| crystal | theory | remark | result | measured |
|---|---|---|---|---|
| PtS(101) (P4_2/mmc)/SiO2(001) (P4_12_12) interface | r2SCAN+rVV10 | - | work of separation 0.65 J m⁻²; interface dipole potential 0.14 eV | - |
| Fm-3m Au(110) on Ia-3d Y3Al5O12(110) | r2SCAN+rVV10 | this method failed a lab check: work of separation | work of separation 1.02 J m⁻² | - |
| Cmc21 Zn2PN3(100) on P3121 AlPO4(10-10) | r2SCAN+rVV10 | - | work of separation 0.76 J m⁻²; interface dipole potential -0.91 eV | - |
| InGaAs2(001) (P-4m2) [zincblende (100)]/MgGeP2(001) (I-42d) interface | r2SCAN+rVV10 | - | work of separation 2.08 J m⁻² | - |
| GeTe(11-20) (R3m)/C(110) (Fd-3m) interface | r2SCAN+rVV10 | - | work of separation 2.18 J m⁻²; interface dipole potential -0.41 eV | - |
| Pd2Si(10-10) (P-62m)/TaC(100) (Fm-3m) interface | r2SCAN+rVV10 | - | work of separation 2.14 J m⁻²; minimum atom–atom distance between film and substrate 2.00 Å; Φ(Pd2Si) − Φ(TaC) 1.07 eV | - |
| I41md NbP(001) on R3m BaTiO3(11-20) | r2SCAN+rVV10 | this method failed a lab check: work of separation | work of separation 0.70 J m⁻² | - |
| SiO2(01-11) (P3_221)/SrF2(110) (Fm-3m) interface | r2SCAN+rVV10 | - | work of separation 0.83 J m⁻²; interface dipole potential 2.03 eV | - |
| SiO2(111) (α-cristobalite type)/Ni(111) interface | r2SCAN+rVV10 | this method failed a lab check: a work of adhesion's change between two substrates | work of separation 0.29 J m⁻²; interfacial work of adhesion (bounded above by 2γ of the metal) 0.29 J m⁻²; θ_c 152 deg | Ni on SiO2: work of adhesion = 1.02 J/m² (liquid metal, sessile drop) |
| NbP(001) (I4_1md)/Tc(0001) (P6_3/mmc) interface | r2SCAN+rVV10 | the work of separation and contact potential missed their lab checks | work of separation 4.09 J m⁻²; minimum atom–atom distance between film and substrate 2.34 Å; Φ(NbP) − Φ(Tc) -0.17 eV | - |
| SiC2N4(111) (Pn-3m)/Te4O9(0001) (R-3) interface | r2SCAN+rVV10 | - | work of separation 0.63 J m⁻² | - |
| PtF4(010) (Fdd2)/BaHBr(101) (P4/nmm) interface | r2SCAN+rVV10 | - | work of separation 2.04 J m⁻²; interface dipole potential 2.95 eV | - |
| Y3Al5O12(110) (Ia-3d)/GeTe(11-20) (R3m) interface | r2SCAN+rVV10 | - | work of separation 0.93 J m⁻²; interface dipole potential -1.11 eV | - |
| AuSn4(001) (Ccce)/Si(111) (Fd-3m) interface | r2SCAN+rVV10 | this method failed a lab check: work of separation | work of separation 1.80 J m⁻² | - |
| Ti2GaN(10-11) (P6_3/mmc)/B4C(010) (Cm) interface | r2SCAN+rVV10 | this method failed a lab check: work of separation | work of separation 3.05 J m⁻² | - |
| I-42d CuBSe2(110) on Fd-3m C(110) | r2SCAN+rVV10 | - | work of separation 1.17 J m⁻²; interface dipole potential -0.71 eV | - |